{"compound": "alpha-Al2O3", "space_group": "R-3c", "system": "complex formed by a substitutional F impurity at the O site and a substitutional Zr impurity at the Al site, q = -1, S = 1/2, approximately C1 symmetry", "method": "DD-PBE0 on HSE06 geometries", "net unpaired spin on all aluminum atoms combined [electrons]": 0.14, "net unpaired spin on all fluorine atoms combined [electrons]": 0.06, "net unpaired spin on all oxygen atoms combined [electrons]": 0.20, "net unpaired spin on all zirconium atoms combined [electrons]": 0.60}